Calculated properties

According to GGA-PBEsol, ordered Hf₀.₅Zr₀.₅SnTe₄ (I4̄m2) has an enthalpy of formation of -0.28 eV atom⁻¹.
According to SevenNet-0 (machine-learned potential), Zr₂PtAl₃ (P3m1) has an enthalpy of formation of -0.40 eV atom⁻¹.
According to TM, NbAg (P4/nmm) has an enthalpy of formation of 0.12 eV atom⁻¹.
According to HSE, Au₂CuIn (I4/mmm) has an enthalpy of formation of -0.15 eV atom⁻¹.